DFT results

crystal, symmetry, method, net magnetic moment [μB/atom]
MnS (manganese(II) sulfide), "I-4m2, no. 119", hybrid DFT (HSE06), 0.00